Calculated properties

Compound & Space group & System & Theory & Remark & Result & expt. \\
\hline
β-Sn & - & pressurized to 1 GPa & PBE & - & D(E) averaged from about 0.2 eV below to about 0.2 eV above E_F 0.455 states/eV per atom; mean Fermi velocity ⟨v_F⟩ 13.11 10⁵ m/s; directionally averaged bare plasma frequency 9.375 eV; intraband plasma frequency ω_p (E ∥ ab) 9.637 eV; free-carrier plasma energy in the c direction 8.827 eV; directionally averaged resistivity–mean free path product 8.161 10⁻¹⁶ Ω m² & - \\
NbCrAlC & P-6m2 & +2.4% biaxial strain in the (11-20) plane & r²SCAN & - & D(E) averaged from about 0.2 eV below to about 0.2 eV above E_F 0.661 states/eV per atom; ΔE vs. the undeformed cell 17.08 meV/atom; average in-plane stress (tensile positive) 8.663 GPa & - \\
Co2CuAg & P3m1 & - & PBEsol & - & D(E) averaged from about 0.2 eV below to about 0.2 eV above E_F 0.584 states/eV per atom; maximum atom-resolved spin moment 1.714 Bohr magnetons & - \\
Ti3Ag & Pm-3m, cubic & ε_biax = +1% in the (001) plane & PBE & - & D(E) averaged from about 0.2 eV below to about 0.2 eV above E_F 1.693 states/eV per atom; mean Fermi velocity ⟨v_F⟩ 1.633 10⁵ m/s; near-E_F spin polarization -14.99 %; maximum atom-resolved spin moment 0.242 Bohr magnetons; ΔE vs. the undeformed cell 0.980 meV/atom; average in-plane stress (tensile positive) 1.027 GPa & - \\
NaBaIn2GaP4 & P-42m, tetragonal & - & PBE & doubtful & D(E) averaged from about 0.2 eV below to about 0.2 eV above E_F 0.050 states/eV per atom & - \\
Mn2Au3Ni3 & P-4m2, tetragonal & lattice fixed to that of Mn2Pd3Ni3 & PBEsol & doubtful & D(E) averaged from about 0.2 eV below to about 0.2 eV above E_F 0.286 states/eV per atom; near-E_F spin polarization 24.43 % & - \\
L10 FeNi & - & - & LDA & - & D(E) averaged from about 0.2 eV below to about 0.2 eV above E_F 0.663 states/eV per atom; mean Fermi velocity ⟨v_F⟩ 4.421 10⁵ m/s; near-E_F spin polarization -30.01 %; maximum atom-resolved spin moment 2.482 Bohr magnetons & Fe0.5Ni0.5 (alloy, Fm-3m): ordered moment = 2.54 μB (single crystal, for Fe, 300 K, disordered, neutron scattering) \\
Si2C3 & R3m, rhombohedral & pressurized to 3 GPa & PBEsol & - & D(E) averaged from about 0.2 eV below to about 0.2 eV above E_F 0.072 states/eV per atom & - \\
Ag2BiPO6 & R3, rhombohedral & under uniaxial strain of -1.2% in the [0001] direction & LDA & doubtful & D(E) averaged from about 0.2 eV below to about 0.2 eV above E_F 0.219 states/eV per atom & - \\
IrRhAl6 & P-6m2, hexagonal & lattice fixed to that of IrRhCu6 & r²SCAN+SOC & - & D(E) averaged from about 0.2 eV below to about 0.2 eV above E_F 0.230 states/eV per atom & - \\
PtSeTe & P3m1, trigonal & pressurized to 2 GPa & PBE+D3(BJ) & - & D(E) averaged from about 0.2 eV below to about 0.2 eV above E_F 0.336 states/eV per atom; mean Fermi velocity ⟨v_F⟩ 5.323 10⁵ m/s & - \\
Ca4Li2PbBi & R-3m & - & PBEsol & doubtful & D(E) averaged from about 0.2 eV below to about 0.2 eV above E_F 0.522 states/eV per atom & - \\
HfTi2V2N5 & R3m, rhombohedral & ε_biax = -1.6% in the (0001) plane & PBE & - & D(E) averaged from about 0.2 eV below to about 0.2 eV above E_F 0.540 states/eV per atom; ΔE vs. the undeformed cell 7.619 meV/atom; average in-plane stress (tensile positive) -8.253 GPa & - \\
Pt2Si & I4/mmm, tetragonal & under uniaxial strain of +1.5% in the [001] direction & PBE & - & D(E) averaged from about 0.2 eV below to about 0.2 eV above E_F 0.248 states/eV per atom; mean Fermi velocity ⟨v_F⟩ 10.76 10⁵ m/s; ΔE vs. the undeformed cell 1.850 meV/atom; applied uniaxial stress (σ > 0 for tension) 2.582 GPa & - \\
Co3NiSi4 & R3, rhombohedral & ε_biax = -1.5% in the (0001) plane & PBEsol & - & D(E) averaged from about 0.2 eV below to about 0.2 eV above E_F 0.406 states/eV per atom & - \\
TaWN2 & P-6m2, hexagonal & (10-10) plane strained biaxially by -2.25%, remaining dimensions unchanged & PBE & - & D(E) averaged from about 0.2 eV below to about 0.2 eV above E_F 0.389 states/eV per atom; mean Fermi velocity ⟨v_F⟩ 5.836 10⁵ m/s & - \\
TaSiC2 & P6_3mc, hexagonal & under uniaxial strain of +4.5% in the [1-100] direction, other dimensions fixed & PBE & - & D(E) averaged from about 0.2 eV below to about 0.2 eV above E_F 0.365 states/eV per atom; ΔE vs. the undeformed cell 27.25 meV/atom; applied uniaxial stress (σ > 0 for tension) 15.09 GPa & - \\
AlGaSe3 & C2/m, monoclinic & - & PBE+D3(BJ) & doubtful & D(E) averaged from about 0.2 eV below to about 0.2 eV above E_F 0.039 states/eV per atom & - \\
CuAlGaSe4 & I-4, tetragonal & - & r²SCAN & - & D(E) averaged from about 0.2 eV below to about 0.2 eV above E_F 0.780 states/eV per atom & - \\
ReSeTe & P-3m1 & - & r²SCAN+rVV10 & - & D(E) averaged from about 0.2 eV below to about 0.2 eV above E_F 0.449 states/eV per atom; near-E_F spin polarization 73.84 %; maximum atom-resolved spin moment 1.040 Bohr magnetons & - \\
NbSTe & R3m, rhombohedral & - & PBE+D3(BJ) & - & D(E) averaged from about 0.2 eV below to about 0.2 eV above E_F 0.968 states/eV per atom; mean Fermi velocity ⟨v_F⟩ 2.199 10⁵ m/s & - \\
Nb4AsP3 & Pmm2, orthorhombic & ε_biax = -1% in the (001) plane & PBEsol & - & D(E) averaged from about 0.2 eV below to about 0.2 eV above E_F 0.153 states/eV per atom; ΔE vs. the undeformed cell 3.986 meV/atom; average in-plane stress (tensile positive) -3.815 GPa & - \\
Ag3Cu2NiPb2 & Amm2 & - & PBE & - & D(E) averaged from about 0.2 eV below to about 0.2 eV above E_F 0.385 states/eV per atom & - \\
Pd6GeSi2 & P-62m & +1% biaxial strain in the (0001) plane & r²SCAN & - & D(E) averaged from about 0.2 eV below to about 0.2 eV above E_F 0.199 states/eV per atom; average in-plane stress (tensile positive) 0.740 GPa & - \\
Ni2CuSn & Amm2, orthorhombic & pressurized to 1.5 GPa & PBE & - & D(E) averaged from about 0.2 eV below to about 0.2 eV above E_F 0.623 states/eV per atom & - \\
Cu2InAl3 & Fmm2, orthorhombic & applied [001]–[010] shear of +2.25% & LDA & - & D(E) averaged from about 0.2 eV below to about 0.2 eV above E_F 0.348 states/eV per atom & - \\
NiO & - & nanosheet & LDA & - & D(E) averaged from about 0.2 eV below to about 0.2 eV above E_F 1.071 states/eV per atom; near-E_F spin polarization -17.89 %; maximum atom-resolved spin moment 0.570 Bohr magnetons & - \\
L12 LaPb3 & Pm-3m & - & r²SCAN & - & D(E) averaged from about 0.2 eV below to about 0.2 eV above E_F 0.581 states/eV per atom & - \\
MgCu3O4 & Pm & - & PBEsol & - & D(E) averaged from about 0.2 eV below to about 0.2 eV above E_F 0.852 states/eV per atom & - \\
CuAl3 & Pm-3m, cubic & - & PBEsol & - & D(E) averaged from about 0.2 eV below to about 0.2 eV above E_F 0.352 states/eV per atom; Hill-averaged shear modulus G_H 39.45 GPa; modulus of elasticity (Hill average) 104.6 GPa; energy difference ΔE with respect to the P-3m1 phase -9.08 meV/atom; VRH Poisson's ratio 0.326; longitudinal wave velocity of the polycrystalline aggregate 6.133 km s⁻¹ & - \\
TiMoSeTe3 & P3m1, trigonal & - & optB86b-vdW & - & D(E) averaged from about 0.2 eV below to about 0.2 eV above E_F 0.368 states/eV per atom & - \\
BaSrNiSbO6 & F-43m, cubic & lattice fixed to that of BaSrNiBiO6 & PBE & doubtful & D(E) averaged from about 0.2 eV below to about 0.2 eV above E_F 0.199 states/eV per atom & - \\